DFT results

a-In-Zn-O (cation ratio In:Zn = 1:3), H atom (of a hydroxyl; nearest O at 0.976 and 1.77 Å; its O has Zn at 2.09 Å (which has 4 O), In at 2.24 Å (6 O), In at 2.26 Å (6 O)) at interstitial H (charge -1; as a hydroxyl; nearest metals Zn at 2.2 Å, Zn at 2.3 Å, In at 2.5 Å, In at 2.6 Å and In at 2.6 Å) by DFT-r2SCAN (remark: such values missed their lab check, which had only other elements; a learned potential made the glass; it may ionize in a larger cell; metals trap two of the electrons, and in HSE06 such forms are almost never as stable as charge +1; includes a lasting rearrangement of the glass) => ²H C_Q 0.249 MHz, ηQ 0.03
amorphous mixed oxide of indium, gallium and zinc in the atomic proportions 2:1:2, H atom (of a hydroxyl; nearest O at 0.993 and 1.82 Å; its O has In at 2.21 Å (which has 6 O), In at 2.32 Å (6 O), In at 2.34 Å (5 O)) at interstitial H (charge +1; as a hydroxyl; nearest metals In at 2.5 Å, Ga at 2.7 Å, In at 2.7 Å, In at 2.9 Å and Ga at 2.9 Å) by LAK on r2SCAN geometries (remark: such values missed their lab check, which had only other elements; a learned potential made the glass) => ²H C_Q 0.215 MHz, ηQ 0.05
amorphous mixed oxide of indium, gallium and zinc in the atomic proportions 5:1:6, H atom (of a hydroxyl; nearest O at 1.001 and 1.63 Å; its O has Zn at 2.06 Å (which has 4 O), Zn at 2.11 Å (4 O), In at 2.25 Å (6 O)) at interstitial H (charge +1; as a hydroxyl; nearest metals Zn at 2.4 Å, Zn at 2.5 Å, In at 2.5 Å, Zn at 2.5 Å and Ga at 2.6 Å) by LAK on r2SCAN geometries (remark: such values missed their lab check, which had only other elements; a learned potential made the glass) => ²H C_Q 0.185 MHz, ηQ 0.07
amorphous mixed oxide of indium, gallium and zinc in the atomic proportions 5:1:3, H atom (neighbours Zn at 1.68 Å (which has 4 O), In at 1.74 Å (4 O); nearest O at 2.44 and 2.45 Å) at interstitial H (charge -1; as H on metal; nearest metals Zn at 1.7 Å, In at 1.7 Å, Zn at 2.5 Å, In at 3.1 Å and In at 3.3 Å) by DFT-r2SCAN (remark: such values missed their lab check, which had only other elements; a learned potential made the glass; usually not the lowest form at this charge) => ²H C_Q 0.096 MHz, ηQ 0.05